{"formula": "Na3CuBr4", "sg": "P-43m", "xc": "DFT-PBE", "shear modulus (Hill average) [GPa]": 3.55, "Young's modulus (Hill average) [GPa]": 9.99, "elastic constant C11 [GPa]": 20.87, "elastic constant C12 [GPa]": 16.57, "elastic constant C44 [GPa]": 4.97}
{"formula": "MgZn3Se4", "sg": "P3m1", "xc": "DFT-PBEsol", "energy of formation [eV per atom]": -0.79}
{"formula": "ZnSiS3", "sg": "Cc", "xc": "DFT-PBE", "calculated smallest direct gap [eV]": 2.598}
{"formula": "In4PO4I", "sg": "C2/m", "case": "ε_[100] = +3%, uniaxial", "xc": "DFT-PBEsol", "volume [Å³ per atom]": 19.1}